HSE06 hybrid DFT run on TiSnSi₂O₈ in #47 finished: calculated min. direct gap = 2.996 eV